DFT results

When cubic rocksalt (B1) GaN with beryllium and germanium substituting 12.5% and 12.5% of the cations, respectively (0 GPa, Ga36Be6Ge6N48 quasirandom supercell, single configuration) is calculated with r2SCAN+rVV10, the effective coordination number (ECN) of N is 4.9 and the d_mean(N), bond length is 2.019 angstrom.
We ran r2SCAN+rVV10 on Mg-W co-doped h-BN-like AlN (12.5% Mg, 4.17% W of cation sites), constrained to be planar (0 GPa, Al40Mg6W2N48 quasirandom supercell, single configuration) and found that its effective coordination number (ECN) of N is 4.5 and its d_mean(N), bond length is 1.959 angstrom.
When lithium- and zirconium-codoped wurtzite GaN, with 8.33% and 16.7% of cation sites occupied, respectively (0 GPa, Ga36Zr8Li4N48 quasirandom supercell, single configuration) is calculated with r2SCAN+rVV10, the effective coordination number (ECN) of N is 3.9 and the d_mean(N), bond length is 1.975 angstrom.
We ran r2SCAN+rVV10 on Mg-Hf co-doped h-BN-like AlN (8.33% Mg, 8.33% Hf of cation sites), constrained to be planar (lattice-matched in plane to wurtzite (0001), biaxially strained by -1%, one SQS supercell (Al40Mg4Hf4N48)) and found that its effective coordination number (ECN) of N is 3.4 and its d_mean(N), bond length is 1.832 angstrom.